Computed values

RPBE//rev-vdW-DF2 run on CH3CH2OH adsorbate on molybdenum (110) with ethylbenzene preadsorbed at an areal density of 1.7 nm⁻², 1.75 nm² cell, PhEt: ethylbenzene (remark: the same calculation in rev-vdW-DF2 missed its lab check on clean surfaces; the search may have missed a lower arrangement of the layer) finished: adsorption energy (negative if bound) = 0.15 eV